First-principles data

When Ga1 La1 Pt1 (space group P-6m2) is calculated with r²SCAN, the electrons per atom (filled shells, Ga 4s) is 1.2, the band centre from the Fermi level (filled shells, Ga 4s) is -6.49 eV, the electrons per atom (filled shells, Ga 4p) is 2.1 and the band centre from the Fermi level (filled shells, Ga 4p) is -2.42 eV.
When Sb4 Ti3 Zr1 (space group R3) is calculated with r²SCAN, the electrons per atom (filled shells, Zr 4d) is 3.4, the band centre from the Fermi level (filled shells, Zr 4d) is -2.27 eV, the electrons per atom (filled shells, Ti 3d) is 3.0, the band centre from the Fermi level (filled shells, Ti 3d) is -1.56 eV, the electrons per atom (filled shells, Sb 5s) is 1.6 and the band centre from the Fermi level (filled shells, Sb 5s) is -9.91 eV.
We ran r²SCAN on ZrCoRuAl (space group F-43m) and found that its electrons per atom (filled shells, Al 3p) is 2.3 and its band centre from the valence band top (filled shells, Al 3p) is -3.34 eV.
When Ga1 In1 Sc2 (space group P4/mmm) is calculated with r²SCAN, the electrons per atom (filled shells, Ga 4s) is 1.2, the band centre from the Fermi level (filled shells, Ga 4s) is -6.61 eV, the electrons per atom (filled shells, Ga 4p) is 2.4 and the band centre from the Fermi level (filled shells, Ga 4p) is -2.54 eV.
When Ca2 Co1 Rh1 Sn4 (space group Amm2) is calculated with r²SCAN, the electrons per atom (filled shells, Sn 5p) is 3.0 and the band centre from the Fermi level (filled shells, Sn 5p) is -3.06 eV.
When Al2 Pd3 Sr1 (space group Cmcm) is calculated with r²SCAN, the electrons per atom (filled shells, Pd 4d) is 9.5, the band centre from the Fermi level (filled shells, Pd 4d) is -3.32 eV, the electrons per atom (filled shells, Al 3p) is 2.2 and the band centre from the Fermi level (filled shells, Al 3p) is -3.34 eV.
When La3 Pd1 Ru1 (space group P-1) is calculated with r²SCAN, the electrons per atom (filled shells, Pd 4d) is 9.3 and the band centre from the Fermi level (filled shells, Pd 4d) is -3.31 eV.
We ran r2SCAN+rVV10 on Bi4 La1 Th3 (space group Cmmm) and found that its electrons per atom (filled shells, Bi 6s) is 1.5, its band centre from the Fermi level (filled shells, Bi 6s) is -11.27 eV, its electrons per atom (filled shells, Bi 6p) is 3.6 and its band centre from the Fermi level (filled shells, Bi 6p) is -2.88 eV.
When Ag4 In9 Sc11 (space group Cmmm) is calculated with r²SCAN, the electrons per atom (filled shells, Sc 3d) is 1.9, the band centre from the Fermi level (filled shells, Sc 3d) is -1.70 eV, the electrons per atom (filled shells, Ag 4d) is 9.7, the band centre from the Fermi level (filled shells, Ag 4d) is -5.81 eV, the electrons per atom (filled shells, In 5s) is 1.2 and the band centre from the Fermi level (filled shells, In 5s) is -6.01 eV.
We ran r²SCAN on Al8SbAs7 (space group F-43m) and found that its electrons per atom (filled shells, Al 3p) is 1.7, its electrons per atom (filled shells, Sb 5s) is 1.4, its band centre from the valence band top (filled shells, Sb 5s) is -9.09 eV, its electrons per atom (filled shells, Sb 5p) is 3.7, its band centre from the valence band top (filled shells, Sb 5p) is -2.12 eV and its electrons per atom (filled shells, As 4s) is 1.4.
We ran r²SCAN on Ag1 Au2 Zn3 (space group Cmmm) and found that its electrons per atom (filled shells, Ag 4d) is 9.9, its band centre from the Fermi level (filled shells, Ag 4d) is -5.40 eV, its electrons per atom (filled shells, Au 5d) is 9.8, its band centre from the Fermi level (filled shells, Au 5d) is -5.18 eV, its electrons per atom (filled shells, Zn 3d) is 10 and its band centre from the Fermi level (filled shells, Zn 3d) is -7.92 eV.
When Cu3 In1 Ni4 (space group Pmma) is calculated with r²SCAN, the electrons per atom (filled shells, In 5p) is 2.7 and the band centre from the Fermi level (filled shells, In 5p) is -3.95 eV.
We ran r2SCAN+rVV10 on C14H16N6O2 (space group Cc) and found that its electrons per atom (filled shells, N 2p) is 3.3 and its band centre from the valence band top (filled shells, N 2p) is -4.58 eV.
When C16H14CoN4O2S2 (space group P-1) is calculated with r2SCAN+rVV10, the electrons per atom (filled shells, N 2p) is 3.7, the band centre from the valence band top (filled shells, N 2p) is -4.84 eV, the electrons per atom (filled shells, H 1s) is 0.7, the band centre from the valence band top (filled shells, H 1s) is -6.19 eV, the electrons per atom (filled shells, S 3p) is 4.3 and the band centre from the valence band top (filled shells, S 3p) is -2.84 eV.
When Sb1 Sn2 Te1 (space group R-3m) is calculated with r2SCAN+rVV10, the electrons per atom (filled shells, Sn 5s) is 1.7, the band centre from the Fermi level (filled shells, Sn 5s) is -6.58 eV, the electrons per atom (filled shells, Sn 5p) is 2.2, the electrons per atom (filled shells, Sb 5s) is 1.6, the band centre from the Fermi level (filled shells, Sb 5s) is -9.22 eV and the electrons per atom (filled shells, Sb 5p) is 3.4.
We ran r²SCAN on CoGaIO6 (space group P-31c) and found that its electrons per atom (filled shells, Co 3d) is 7.2, its band centre from the valence band top (filled shells, Co 3d) is -1.91 eV, its electrons per atom (filled shells, Ga 4s) is 0.5, its band centre from the valence band top (filled shells, Ga 4s) is -7.34 eV, its electrons per atom (filled shells, Ga 4p) is 0.7 and its band centre from the valence band top (filled shells, Ga 4p) is -5.32 eV.